[hybrid DFT (HSE06)] hexagonal intermetallic BaPd3Sn2 (P6/mmm, hexagonal): computed energy band gap = 0.0 eV